First-principles data

Compound; System; Theory; Remark; C_Q (e²qQ/h) of ¹⁷O [MHz]
amorphous InGaZnO4 (cooled at 3 K/ps); "O atom (bonded to 2 In and 2 Zn; 3.53 Å from the defect) at an O vacancy holding one H (charge +1; as H on metal; the missing O was bonded to 3 In; nearest metals In at 1.9 Å, In at 2.2 Å, In at 2.3 Å, Ga at 2.9 Å and Ga at 3.5 Å)"; LAK on r2SCAN geometries; "such values missed their lab check; a learned potential made the glass; the sign means little, as η is near 1"; 1.05